Simulation summary

Q: What does DFT (r2SCAN) give for RhNiAgIn3 (space group Amm2) (+1% biaxial strain in the (001) plane)?
A: The maximum first-shell Ni–neighbour separation r_max is 2.840 angstrom and the ε⊥ (normal to the (001) plane) is -0.979 %.